Calculated properties

When MgTe$_{2}$O$_{5}$ (space group Pbcn) (temperature: 300 K) is calculated with r²SCAN, the median mean free path of heat carriers is 23 nm, the median v$_{g}$ (heat carriers) is 2.3 km s⁻¹ and the median τ of heat-carrying phonons is 9.5 ps.
When Ti3NbN4 (space group Pm-3m) (at 600 K) is calculated with r²SCAN, the median mean free path of heat carriers is 51 nm, the median v$_{g}$ (heat carriers) is 4.3 km s⁻¹ and the median τ of heat-carrying phonons is 9.6 ps.
When MgNiF$_{6}$ (space group R$\bar{3}$) (temperature: 300 K) is calculated with r2SCAN+U, the median mean free path of heat carriers is 37 nm, the median v$_{g}$ (heat carriers) is 3.4 km s⁻¹ and the median τ of heat-carrying phonons is 10 ps.
When La$_{2}$MgO$_{2}$Se$_{2}$ (space group P$\bar{4}$m2) (temperature: 600 K) is calculated with r²SCAN, the median mean free path of heat carriers is 8.5 nm, the median v$_{g}$ (heat carriers) is 2.3 km s⁻¹ and the median τ of heat-carrying phonons is 4.3 ps.
When molybdenum dinitride (space group P6$_{3}$/mmc) (temperature: 300 K) is calculated with r²SCAN, the median mean free path of heat carriers is 210 nm, the median v$_{g}$ (heat carriers) is 5.3 km s⁻¹ and the median τ of heat-carrying phonons is 40 ps.
We ran r²SCAN on AgGe$_{2}$As$_{3}$ (space group Cc) (temperature: 300 K) and found that its median mean free path of heat carriers is 120 nm, its median v$_{g}$ (heat carriers) is 2.1 km s⁻¹ and its median τ of heat-carrying phonons is 48 ps.
We ran r²SCAN on Cr$_{4}$SnSe$_{8}$ (space group F$\bar{4}$3m) (temperature: 600 K) and found that its median mean free path of heat carriers is 45 nm, its median v$_{g}$ (heat carriers) is 2.0 km s⁻¹ and its median τ of heat-carrying phonons is 17 ps.
We ran r²SCAN on CaAlGeF (space group P4/nmm) (at 300 K) and found that its median mean free path of heat carriers is 10 nm, its median v$_{g}$ (heat carriers) is 2.6 km s⁻¹ and its median τ of heat-carrying phonons is 4.4 ps.